{"compound": "HfV6O17", "space_group": "C2", "system": "elements: metals", "method": "HSE06", "energy of the cheapest swap of two unlike atoms [eV]": 0.83}
{"compound": "HoPdSb", "space_group": "F-43m", "system": "elements: metals", "method": "r²SCAN", "remark": "another defect is cheaper", "energy of the cheapest swap of two unlike atoms [eV]": 6.83}